Computed values

## CuAu-I ordered InGaAs2 (001) surface (P-4m2), terminated by a half-occupied layer of In, with As beneath
r2SCAN+rVV10 results
E_surf: 1.01 J/m²

## silver tetraiodomercurate (P-42m), Sr_Ag defect, reservoirs: phases into which the host would decompose
r2SCAN+rVV10 with HSE06 band edges results
formation energy for EF in the middle of the band gap: 1.18 eV

## AgPtGaO4 (001) surface (Imma), terminated by a half-occupied layer of Ga, with 2 O beneath
r2SCAN meta-GGA results
theoretical surface gap: 1.07 eV

## stannite-type Cu2ZnSiTe4, Al_Zn defect, at the chemical potential limit most favorable to the defect
r2SCAN+rVV10 with HSE06 band edges results
remark: further charges may be stable
formation energy for EF in the middle of the band gap: 0.69 eV

## barium cyanamide (11-20) surface (R-3c), terminated by 2 N, with Ba2C2 beneath
r2SCAN meta-GGA results
E − E_VBM of occupied surface states: 0.15 eV
directionally averaged tensile surface stress: 0.3 N/m

## CdBeS2 (I-42d), substitutional vanadium impurity at the Cd site
r2SCAN with HSE06 band edges results
luminescence band width at 300 K for capture of a hole by the defect with charge 0: 0.44 eV

## Y3CuSiS7 (P63), Cu_Y defect, at the chemical potential limit most favorable to the defect
r2SCAN with HSE06 band edges results
remark: further charges may be stable
formation energy for EF in the middle of the band gap: 1.22 eV

## bismuth niobate (P-1), Nb_i defect
HSE06 hybrid DFT results
remark: further charges may be stable
(+5/+4) level relative to the valence band maximum: 2.49 eV
(+5/+4) level's depth below the conduction band minimum: 1.36 eV
(+4/+3) level relative to the valence band maximum: 2.70 eV
(+4/+3) level's depth below the conduction band minimum: 1.15 eV
(+3/+1) level relative to the valence band maximum: 2.87 eV
(+3/+1) level's depth below the conduction band minimum: 0.97 eV

## Cs3LiTi7O16 (P1), Cs_i defect
r2SCAN with HSE06 band edges results
remark: further charges may be stable
zero-phonon line energy E_ZPL for capture of a hole by the defect with charge 0: 3.82 eV
lattice relaxation energy for hole capture by the 0 charge state: 0.95 eV
average phonon energy ⟨ħω⟩ for hole trapping at a defect of charge 0: 74 meV
Huang–Rhys factor (lower bound) for hole capture in the 0 charge state: 12.8
classical NMP hole-capture barrier (initial charge state 0): 2.16 eV
PL peak position for radiative hole capture by the 0 charge state: 2.87 eV

## cesium copper tribromide (001) surface (C2221), terminated by a half-occupied layer of CsBr, with Br beneath
r2SCAN+rVV10 results
perpendicular relaxation of the outermost cesium atoms away from the slab's central plane: -0.09 Å
perpendicular relaxation of the outermost bromine atoms away from the slab's central plane: -0.10 Å

## hexagonal lanthanum oxide (P-3m1), Al_La–Vac_La pair
PBE0 results
remark: the host may rearrange around Al_La–v_La(-1); Al_La–v_La can rearrange into a lower defect
(−1/−3) level relative to the valence band maximum: 1.99 eV

## WOF4 (I4), interstitial F
HSE06 hybrid DFT results
(+2/+1) level relative to the valence band maximum: 1.61 eV
(+2/+1) level's depth below the conduction band minimum: 4.67 eV
(+1/0) level relative to the valence band maximum: 1.74 eV
(+1/0) level's depth below the conduction band minimum: 4.54 eV
(0/−1) level relative to the valence band maximum: 3.30 eV
(0/−1) level's depth below the conduction band minimum: 2.98 eV